We ran RPBE//rev-vdW-DF2 on N(CH3)3 transfer from adsorbed AlH3(N(CH3)3) to the Al-terminated NiAl(100) surface (leaving adsorbed AlH3) and found that its barrier height from the adsorbed reactant to the transition state is 0.79 eV and its apparent activation energy relative to the gas-phase reactant is -1.15 eV.

We ran RPBE//rev-vdW-DF2 on MoO2F2* → MoO2F* + F* on Mo(110) precovered with 10.7 F/nm² (surface cell area 1.12 nm²) (remark: the layer rearranges into a higher form than its reference, and a lower one may exist; the layer has a lower arrangement that the search missed; the saddle has no imaginary mode on a rigid slab; an earlier saddle may be higher) and found that its barrier height from the adsorbed reactant to the transition state is 0.25 eV.

When the splitting of surface-bound SiH3Cl into surface-bound SiH3 and Cl on the Ni/Si-terminated (111) face of NiSi already carrying 2.6 PF3 adsorbates per square nanometer (surface cell area 1.16 nm²) is calculated with rev-vdW-DF2 (remark: this method missed its lab check on clean surfaces' barriers; an adsorbed state may be short-lived), the barrier height from the adsorbed reactant to the transition state is 0.58 eV.

We ran rev-vdW-DF2 on the reaction Ir(C2H4)2(acac)* → Ir(C2H4)2* + acac* on Ir(211) precovered with 7.7 NH per nm² (1.82 nm² cell, acac: acetylacetonate) (remark: this method missed its lab check on clean surfaces' barriers; the barrier may be far too high, as the path may not begin at the reactant's lowest pose; DFT didn't follow the whole path) and found that its barrier height from the adsorbed reactant to the transition state is 1.03 eV and its apparent activation energy relative to the gas-phase reactant is -0.42 eV.

We ran r2SCAN+rVV10//rev-vdW-DF2 on the reaction Cu(acac)2* → Cu(acac)* + acac* on Al-terminated θ-CuAl2(001) precovered with 1.6 acac per nm² (1.83 nm² cell, acac: acetylacetonate) (remark: the same calculation in rev-vdW-DF2 missed its lab check on clean surfaces' barriers; the surface itself rearranges; the layer rearranges into a higher form than its reference, and a lower one may exist; an adsorbed state may be short-lived; it may split as it lands; the saddle has no imaginary mode on a rigid slab; the saddle is mainly another motion than the bond's breaking) and found that its barrier height from the adsorbed reactant to the transition state is 0.30 eV.

When the reaction CH3C* → CH3* + C* on Rh(100) is calculated with rev-vdW-DF2 (remark: this method missed its lab check), the barrier height from the adsorbed reactant to the transition state is 1.16 eV.

We ran RPBE//rev-vdW-DF2 on I transfer from adsorbed SiBr3I to the Mo/Si-terminated tetragonal MoSi2(110) surface to give SiBr3* and I* (remark: the barrier may be too low, as DFT didn't follow the whole path) and found that its barrier height from the adsorbed reactant to the transition state is 0.29 eV and its apparent activation energy relative to the gas-phase reactant is -0.86 eV.

We ran optB88-vdW//rev-vdW-DF2 on HCOOH(ad) → HCOO(ad) + H(ad) on Cp/Ru(0001) (Cp precoverage 1.9 × 10¹⁴ cm⁻²) (surface cell area 1.59 nm²) (remark: the same calculation in rev-vdW-DF2 missed its lab check on clean surfaces' barriers) and found that its barrier height from the adsorbed reactant to the transition state is 0.13 eV and its reverse barrier height, Eb,rev, from products at infinite separation on the surface is 1.49 eV.

When the SiH4* → SiH3* + H* step on Si-terminated CoSi2(111) at an acetylacetonate (acac) precoverage of 3.4 nm⁻² (1.49 nm² cell, acac: acetylacetonate) is calculated with r2SCAN+rVV10//rev-vdW-DF2 (remark: the same calculation in rev-vdW-DF2 missed its lab check on clean surfaces' barriers; the surface itself rearranges; the layer rearranges into a lower form than its reference; the layer has a lower arrangement that the search missed; counts from the reactant's rearranged layer; the top may be too high, as its layer is in a higher form than the reactant's), the barrier height from the adsorbed reactant to the transition state is 2.20 eV.

We ran rev-vdW-DF2 on the reaction Hf(N(CH3)2)(NH2)(Cp)* → Hf(HN(CH3)2)Cp(NH)* on Hf/N-terminated HfN(100) (remark: this method missed its lab check) and found that its barrier height from the adsorbed reactant to the transition state is 2.08 eV.

When the fragmentation of adsorbed Al(CH3)Cl2 into AlCl2 and CH3 adspecies on Al-terminated Ni2Al3(10-11) is calculated with optB88-vdW//rev-vdW-DF2 (remark: the same calculation in rev-vdW-DF2 missed its lab check), the barrier height from the adsorbed reactant to the transition state is 0.66 eV and the apparent activation energy relative to the gas-phase reactant is -1.78 eV.

When the surface reaction Al(N(CH3)2)(Cp)(ads) → Al(Cp)(ads) + N(CH3)2(ads) on RuAl(110) with Al/Ru termination is calculated with RPBE//rev-vdW-DF2 (remark: an adsorbate's ring lies on the surface, and has nearly left its metal; the saddle has no imaginary mode on a rigid slab; a much lower path may exist), the barrier height from the adsorbed reactant to the transition state is 1.03 eV.